{"compound": "rhombohedral NaCd₂Zn₂As₃", "space_group": "R-3m, no. 166", "method": "r2SCAN shifted to the HSE06 gap", "theoretical onset–gap separation (E_onset − E_gap) [eV]": 0.06, "direct-transition absorption onset at α = 10 × 10⁴ cm⁻¹ [eV]": 1.92, "direct-transition absorption coefficient α(589 nm) [per μm]": 19, "ideal solar cell efficiency η (thickness L = 0.5 μm, direct absorption) [%]": 10.2}
{"compound": "tetragonal HfTaGe", "space_group": "I4/mmm, no. 139", "method": "DFT (r2SCAN)", "DOS at the Fermi level (SOC included) [per eV per atom]": 0.40}